First-principles data

GaAl2B2N5 (Cm) / r2SCAN+D3(BJ) (remark: doubtful: it includes the strain energy of another functional's geometry) / formation energy from the elements -1.1 eV/atom
Ca2BiI (R-3m) / SCAN0 / theoretical min. direct gap 2.529 eV
zinc-blende boron nitride, ε_biax = +0.5% in the (111) plane / GFN1-xTB (tight binding) / E_strained − E_unstrained 0.947 meV/atom / mean in-plane normal stress in the tension-positive convention 5.120 GPa
Nb3Mo3RuIr (Pmm2) / HSEsol / theoretical bandgap 0.0 eV
CaPt5 (P6/mmm) / r2SCAN-L / DOS near E_F (about ±0.2 eV) 0.627 states/eV per atom
NaCuC2 (P4/mmm), -1% uniaxial strain parallel to [100] / r2SCAN+D4 (remark: without LO-TO splitting) / highest Γ-point phonon frequency 2005 cm-1
MgGeZn3O5 (Imm2) / DFT-HSE06 / theoretical bandgap 0.8 eV
SrLi2PtPb (I4mm) / BEEF-vdW (remark: doubtful: it includes the strain energy of another functional's geometry) / formation energy from the elements -0.5 eV/atom
BaMnFeP2 (I-4m2) / PBEsol+SOC (remark: doubtful) / magnetic moment per atom 0.2 μ_B/atom
ordered CdS0.75Se0.25 (I4/mmm) / vdW-DF-C09 / mean atomic volume 20 Å^3/atom
NiAs-type IrSn / DFT-r2SCAN / a-axis lattice constant 3.992 Å / unit cell dimension c 5.629 Å / mass density 13.29 g/cm3 / mean nearest-neighbour distance 2.700 Å / shortest Ir nearest-neighbour distance 2.700 Å / largest Ir–ligand distance in the first coordination shell 2.815 Å; vs measured: a = 3.988, c = 5.567 Å (NiAs type)
BiSbSTeSe (Cm) / rVV10 / formation energy from the elements -0.3 eV/atom
RbAsS2 (Cc), (010) plane strained biaxially by +2%, remaining dimensions unchanged / M06-SX / theoretical min. direct gap 3.109 eV
YGa3 (Pm-3m) / DFT-r2SCAN / mean atomic volume 19 Å^3/atom
BeMgCd2Te4 (P-42m), (001) plane strained biaxially by +1.6%, remaining dimensions unchanged / DFT-r2SCAN / theoretical bandgap 1.9 eV
ordered Sn0.25Ge0.75S2 (C2) / DFT-r2SCAN / hole eff. mass (directional harmonic avg.) 0.726 mₑ / highest phonon frequency at q = 0 for the cell used in the calculation 412.3 cm-1 / E_mix (ref. GeS2 and SnS2, both I-42d) -0.297 meV/atom